First-principles data

Au₄Zn₅ (I4/mmm); DFT-PBEsol; volume: 15.3 A^3/atom
Ga₂SiO₅ (Pnma); DFT-r2SCAN; volume: 11.3 A^3/atom